CuCoPu2O8 (#65) by r2SCAN+U shifted to the HSE06 gap → a-axis refractive index at 589 nm 2.52, n_b(589 nm) 3.25, index of refraction for c-polarized light (589 nm) 2.95
BiSb3Se6 (#11) by r2SCAN+rVV10 shifted to the HSE06 gap → refractive index at 589 nm at 10° to the c axis 4.48, n(589 nm) nearly ⊥ bc 5.20, n_b(589 nm) 5.47
TlBaPSe4 (#11) by r2SCAN+rVV10 shifted to the HSE06 gap → index of refraction for 589 nm light polarized perpendicular to the bc-plane 2.66, n_b(589 nm) 2.75, index of refraction for c-polarized light (589 nm) 2.78
C2H8AgN2O4Re (#2) by r2SCAN+rVV10 shifted to the HSE06 gap → index of refraction at 8° to the a-axis for a wavelength of 589 nm 1.86, refractive index n at 15° from [010] (λ = 589 nm) 1.87, refractive index at 589 nm at 33° to the c axis 1.88
C7H4ONBr (#4) by r2SCAN+rVV10 shifted to the HSE06 gap → index of refraction at 24° to the a-axis for a wavelength of 589 nm 1.58, n_b(589 nm) 2.09, refractive index at 589 nm at 31° to the c axis 2.24
CsZnScS3 (#63) by r2SCAN+rVV10 shifted to the HSE06 gap → a-axis refractive index at 589 nm 2.41, n_b(589 nm) 2.25, index of refraction for c-polarized light (589 nm) 2.41
Cs2PdBr2F2 (Pmm2) by r2SCAN+rVV10 shifted to the HSE06 gap → a-axis refractive index at 589 nm 1.64, n_b(589 nm) 1.85, index of refraction for c-polarized light (589 nm) 1.79
RbSnMoF6 (Imma) by r2SCAN+U shifted to the HSE06 gap → a-axis refractive index at 589 nm 1.68, n_b(589 nm) 1.73, index of refraction for c-polarized light (589 nm) 1.71